Computed values

formula  space group  system  functional  remark  result
orthorhombic LaNiGa2  #65  +0.75% biaxial strain in the (001) plane  DFT-PBE  -  electronic density of states near the Fermi level (within about 0.2 eV) 0.678 states/eV per atom
γ-CuTi-type TiAg  -  -0.75% uniaxial strain along [100]  DFT-PBE  -  electronic density of states near the Fermi level (within about 0.2 eV) 0.472 states/eV per atom; average electron speed at the Fermi level 3.863 10⁵ m/s
ReSeTe  -  sheet, on the lattice of WSeTe  DFT-r2SCAN  -  electronic density of states near the Fermi level (within about 0.2 eV) 1.125 states/eV per atom
orthorhombic TiPdSi2  #31  -  DFT-PBE  -  electronic density of states near the Fermi level (within about 0.2 eV) 0.415 states/eV per atom
cubic VN  -  -  vdW-DF-cx  -  electronic density of states near the Fermi level (within about 0.2 eV) 0.834 states/eV per atom
monoclinic ordered Sn0.5Ge0.4Si0.1  #8  +3% uniaxial strain along [010], other dimensions held  DFT-r2SCAN  -  electronic density of states near the Fermi level (within about 0.2 eV) 0.047 states/eV per atom; E_strain 7.723 meV per atom; stress along the uniaxial loading direction (positive for tension) 2.949 GPa
SnGe7  Amm2  +1% uniaxial strain along [100]  optB88-vdW  -  electronic density of states near the Fermi level (within about 0.2 eV) 0.059 states/eV per atom; E_strain 0.585 meV per atom; stress along the uniaxial loading direction (positive for tension) 0.780 GPa
hexagonal IrCo  #194  -  DFT (LDA)  not the ground state  electronic density of states near the Fermi level (within about 0.2 eV) 1.470 states/eV per atom; average electron speed at the Fermi level 3.070 10⁵ m/s; spin polarization near E_F 0.64 %; maximum spin magnetic moment on a single atom 1.345 Bohr magnetons
orthorhombic BiGaTe2H2  #25  -  DFT-PBEsol  -  electronic density of states near the Fermi level (within about 0.2 eV) 0.280 states/eV per atom
rock-salt TiC  #225  -1% uniaxial strain along [001]  DFT-PBE  -  electronic density of states near the Fermi level (within about 0.2 eV) 0.151 states/eV per atom; average electron speed at the Fermi level 5.619 10⁵ m/s; E_strain 1.560 meV per atom; stress along the uniaxial loading direction (positive for tension) -4.854 GPa
tetragonal Sr2RuSnO6  #87  -2.4% uniaxial strain along [100]  vdW-DF-C09  not the ground state  electronic density of states near the Fermi level (within about 0.2 eV) 0.483 states/eV per atom; spin polarization near E_F -99.14 %; maximum spin magnetic moment on a single atom 1.344 Bohr magnetons
orthorhombic VWN2  #25  -0.8% uniaxial strain along [001]  PBE+rVV10L  -  electronic density of states near the Fermi level (within about 0.2 eV) 0.477 states/eV per atom; average electron speed at the Fermi level 3.896 10⁵ m/s; E_strain 1.129 meV per atom; stress along the uniaxial loading direction (positive for tension) -4.749 GPa
rhombohedral Ti3Mo2N5  #166  -  DFT-PBEsol  -  electronic density of states near the Fermi level (within about 0.2 eV) 0.495 states/eV per atom
tetragonal HfMo3N4  #123  -  DFT-PBEsol  -  electronic density of states near the Fermi level (within about 0.2 eV) 0.642 states/eV per atom
orthorhombic TiNbCu4Al2  #25  -  DFT (LDA)  -  electronic density of states near the Fermi level (within about 0.2 eV) 0.744 states/eV per atom
monoclinic CoBi2FeO6  #12  on the lattice of TiBi2FeO6  DFT-PBEsol  -  electronic density of states near the Fermi level (within about 0.2 eV) 0.577 states/eV per atom; spin polarization near E_F -65.96 %